Computed values

A Ga atom (with a share of the trapped electrons; neighbours O at 1.96, 2.04, 2.10 and 2.20 Å; nearest metal In at 2.74 Å; 3.24 Å from the defect) at interstitial H (charge -1; as a hydroxyl; nearest metals Ga at 2.5 Å, Ga at 2.7 Å, In at 2.8 Å, Ga at 3.2 Å and Zn at 3.2 Å) in amorphous InGaZnO4 (a-InGaZnO4) was studied in DFT-r2SCAN (remark: not checked against measurements; a learned potential made the glass; it may ionize in a larger cell; metals trap two of the electrons, and in HSE06 such forms are almost never as stable as charge +1; includes a lasting rearrangement of the glass; without the cell's charged background, about 0.2 eV higher per unit of positive charge; with the core hole its sign may differ), where its initial-state Ga 1s binding-energy shift (relative to its element's mean in the defect-free film) equals 0.40 eV and its initial-state Ga 1s binding-energy shift (relative to the same atom without the defect) equals -0.09 eV.
the silicon monovacancy on the mixed iridium–silicon termination of MnP-type IrSi(010) (non-reconstructed surface) was studied in DFT-PBEsol (remark: the same calculation in r2SCAN missed its lab check on pure metals' adatoms; the perfect crystal would probably distort at 0 K; a lower path may exist; this ideal face wouldn't be stable in equilibrium; the crystal distorts easily, so it may depend on the cell; may not be converged with the cell's size), where its activation energy of diffusion, formation plus migration (along [100], stoichiometric crystal at 300 °C) equals 2.02 eV and its activation energy of diffusion, formation plus migration (across [100], stoichiometric crystal at 300 °C) equals 2.02 eV.
Within HISS, a threefold-coordinated Si atom with one dangling bond and three O neighbours, near the interface between SiO2 and Si0.75Ge0.25(110) strained to the Si lattice (4.3 Å into the a-SiO2 from interface 2) (remark: one site in one model; shallow levels aren't counted) is found to have a stable charge with the Fermi level at the VBM of Si0.75Ge0.25 of 1 e and a stable charge with the Fermi level at the CBM of Si0.75Ge0.25 of 0.00 e.
Within B3LYP-D4/C-PCM, acid hydrolysis of the Sn–O bond in the SnO2 cluster model Sn(OH)3-OSn(OH)3 by aqueous H3O⁺ (no further explicit waters, etchant at 1 mol/L, hydrolysis) (remark: this method missed its lab check; the metal has fewer neighbors than in many solids, so may react far more easily than its film; the metal may hold too few waters; with so few waters the separated reactants lie too high, so the etchant seems too reactive; ωB97M-V's barriers on metals are below measured ones; forms with a further bridge, which can be much lower, were left out) is found to have a Gibbs energy rise at 25 °C (between the two points that set ωB97M-V's barrier) of 42.6 kJ/mol.
Within PBE0-D3(BJ)//ωB97X-D3(BJ), the gas-phase bond fission of ZrF2Cl yielding ZrF2 + Cl (remark: not checked against measurements; a ground state's spin is unsure) is found to have a bond dissociation energy at 0 K of 5.32 eV.
the reaction in which the F⁻ anion, accompanied by the NH4⁺ cation, splits the Si–O bond of Si(OSiH3)2(CH3)–OSiH3 (a cluster model of a low-dielectric-constant organosilicate) in water (reactants plus 3 explicit H2O, preformed etchant complex conc. 1 M, associative mechanism, alt. to lowest path found) was studied in PBE0-D3(BJ)/SMD//B3LYP-D4 (remark: this method missed its lab check), where its Gibbs energy barrier at 25 °C (largest rise from the reactants or any minimum reached first) equals 87.6 kJ/mol.
the reaction iPr-dad* → 2 CH3CH(CH3)NCH* on Ni/Si-terminated NiSi(111) (iPr-dad: 1,4-diisopropyl-1,4-diazabutadiene) was studied in harmonic transition-state theory on r2SCAN+rVV10//rev-vdW-DF2 (remark: the same calculation in rev-vdW-DF2 missed its lab check on barriers; the barrier may be too low, as DFT didn't follow the whole path), where its log10 of the backward rate constant in s⁻¹ (300 °C, per site at unit coverages) equals 4.8 and its log10 of the reaction probability per collision from the gas (300 °C) equals 0.0.
H migration by the interstitial mechanism in Os in P63/mmc (no tunneling, in the slowest direction, within the (001) plane) was studied in RPBE + harmonic transition-state theory on rescaled r2SCAN geometries and vibrations (remark: the same calculation in r2SCAN missed its lab check on activation energies), where its log10 of the diffusivity in m²/s (100 °C) equals -16.4, its log10 of the diffusivity in m²/s (400 °C) equals -11.8, its log10 of the diffusivity in m²/s (800 °C) equals -9.7, its activation energy of diffusion (Arrhenius slope at 400 °C) equals 0.76 eV and its log10 of the diffusion prefactor D0 in m²/s (400 °C) equals -6.1.
Within rev-vdW-DF2//r2SCAN+rVV10, the reaction PH2* → PH* + H* (decomposition of an adsorbed fragment; the group's H moves to a surface Si atom that is two bonds from its site, and its P atom bonds to a surface Si atom that is two bonds from its site) at the two atoms of one dimer (Si-PH2 and Si-H) on otherwise clean Si(001)-2×1 (2.36 nm² cell) (remark: r2SCAN+rVV10 missed its lab check on barriers; a bare dimer is flat rather than buckled in some state; a spin crossing wasn't calculated; its electronic state is in doubt) is found to have a reverse barrier of 1.31 eV.
a neutral Na atom interacting with a neutral Sn atom in vacuum (lowest electronic state identified) was studied in scalar-relativistic r2SCAN (remark: the basis may hold a barely bound electron too tightly), where its highest occupied orbital energy (0.2 Å apart) equals -0.91 eV.
the gas-phase reaction Hf(CH3O)3Cp + SiH3NHSiH3 → Hf(N(SiH3)2)(CH3O)2Cp + CH3OH (second reactant: a molecular model of an imide bridge; surface modeled: silicon nitride) was studied in ωB97M-V//ωB97X-D3(BJ), where its Eckart tunneling factor at the highest transition state (100 °C) equals 1, its Eckart tunneling factor at the highest transition state (200 °C) equals 1, its Eckart tunneling factor at the highest transition state (300 °C) equals 1 and its Eckart tunneling factor at the highest transition state (400 °C) equals 1.
Within RPBE on rescaled rev-vdW-DF2 geometries, the Al-terminated RuAl(100) surface with one Al atom at 5.8 Å depth replaced by F (remark: the same calculation in rev-vdW-DF2 missed its lab check on pure metals) is found to have a substitution energy (F taken from gaseous HF minus ½ H2, Al returned to solid Al) of 6.07 eV.
Within HSE06 on r2SCAN+rVV10 geometries, wurtzite AlN with 2.08% B on the cation sublattice (fully relaxed, one Al47BN48 SQS, uniform switching through the layered hexagonal (P6_3/mmc) structure) (remark: not checked against measurements) is found to have a switching barrier of 237.2 meV per formula unit.
Within ωB97X-D3(BJ), gaseous TiF(NH3) (name: amminefluorotitanium) (remark: a ground state's spin is unsure) is found to have a Ti-F distance of 1.850 Å, a Ti-N distance of 2.290 Å and a F-Ti-N angle of 179 degrees.
The reaction Mo(NtBu)2(NMe2)2 → Mo(NtBu)(NMe2)2* + NtBu* (Mo(NtBu)2(NMe2)2 = bis(tert-butylimido)bis(dimethylamido)molybdenum) at a full inhibitor layer of acetylacetone (enol) (bound by Hacac → C5H7O2* + ½ H2; 3.3 per nm²), less one molecule per cell, on pristine Mo(110) (surface cell area 1.54 nm², p = 10 Pa) was studied in transition-state theory on rev-vdW-DF2//r2SCAN+rVV10 (remark: not checked against measurements; from a constrained structure, not a true saddle; its electronic state is in doubt; with estimated vibrations), where its log10 of the rate constant of the reaction from the adsorbed state in s⁻¹ (250 °C) equals -35.9.
Within r2SCAN with semicore states, an In atom (bonded to 6 O at 2.13 to 2.27 Å) (the lower in coupling of 2 such) in amorphous In-Ga-Zn oxide (In:Ga:Zn = 5:1:6) (defect-free, quenched sample 1) (remark: such values missed their lab check, which had only other elements; a learned potential made the glass) is found to have a quadrupole coupling C_Q of ¹¹⁵In of -96 MHz.
A Cl atom (bonded to Ta, and to Si of the surface; one of 2 alike) of intact adsorbed TaCl5 on bare CoSi2(111), ending in a Si-Co-Si trilayer (coverage 0.91 per nm²) was studied in RPBE ΔSCF on r2SCAN+rVV10 geometries (remark: its lab check passed, but had no case like this; at best metastable, as a reacted form is lower), where its core-level Cl 2p3/2 binding energy (from the Fermi level, calibrated to one measured line) equals 198.95 eV.
Within DFT-PBEsol, an anatase cell of 16 TiO2 units with Mg occupying 1 of the Ti sites and 1 of the interstitial sites (stress-free orthorhombic cell (Pmm2), most stable ordering examined) (remark: not checked against measurements) is found to have a lowest zone-center optical phonon (49-atom cell, no LO-TO splitting) of 44 cm-1 and a highest zone-center optical phonon (49-atom cell, no LO-TO splitting) of 820 cm-1.
Within DFT-PBEsol, off-center Ar on Mo's site in MoSi2 in I4/mmm (remark: not checked against measurements; may not be converged with the cell's size) is found to have a formation energy relative to that of Ar's most stable site (extreme Mo-rich limit, where a native defect costs no energy) of 6.38 eV, a formation energy relative to that of Ar's most stable site (extreme Si-rich limit, where a native defect costs no energy) of 0.00 eV and a formation energy relative to that of Ar's most stable site (chemical potentials midway between their two extremes) of 2.06 eV.
A P(O) center in rhombohedral YOF in R-3m (each chemical potential set to the energy per atom of the pure element) was studied in rev-vdW-DF2 with HSE06 band edges (remark: not checked against measurements), where its formation energy with Fermi level in mid gap equals 8.70 eV and its most stable charge with Fermi level in mid gap equals -1 e.
the gas-phase dissociative ionization e⁻ + AlMe2(CF3) → AlMe(CF3)⁺ (rearranged) + CH3 + 2 e⁻ was studied in PBE0-D3(BJ)//ωB97X-D3(BJ) (remark: not checked against measurements), where its thermochemical threshold energy at 0 K equals 9.46 eV.
Within CCSD(T)//PBE0-D3(BJ), the gas-phase reaction O3 → O2 + O (remark: not checked against measurements; the program warned about an electronic state) is found to have a reaction enthalpy at 298 K of 97.5 kJ/mol.
Within HSE06 (partly with r2SCAN force constants) + T-matrix and Boltzmann transport, a vacancy on O's site in rutile SnO2 in P42/mnm (charge +2, no free-carrier scattering, 1e20 defects/cm³, averaged over directions) (remark: the same calculation in r2SCAN missed its lab check on dopants that give free carriers; the defect's scattering is probably a little low; a lower structure may have been missed; this charge state may not be the stable one) is found to have a reduction of the lattice thermal conductivity at 300 K of 27 % and an added thermal resistivity at 300 K of 7.9 m K/kW.
Within r2SCAN-D4/SMD//B3LYP-D4 with no outer waters, the aqueous conversion of [Zn(C2H3N3)2(H2O)4]²⁺ (octahedral, singlet, ligand bound by 2 ring N, protonated at ring N ×2) to [Zn(C2H3N3)2(H2O)2]²⁺ (tetrahedral, singlet, ligand bound by 2 ring N, protonated at ring N ×2) (balanced by liquid water; ligand, in any protonation state: 1,2,4-triazole) (remark: not checked against measurements) is found to have a standard Gibbs energy change at 25 °C of 5.8 kJ/mol.